1. GaIn$_{2}$Ag$_{3}$O$_{6}$ in C2/m: DFT-HSE06 (remark: doubtful: it includes the strain energy of another functional's geometry) energy of mixing ΔE$_{mix}$ (reference states: AgInO$_{2}$ and AgGaO$_{2}$, both in space group R$\bar{3}$m) 14.09 meV/atom